The (001) surface of Cs2Sr2Ta3O10 (space group I4/mmm) was studied in r2SCAN+rVV10, where its surface energy equals 0.13 J m⁻².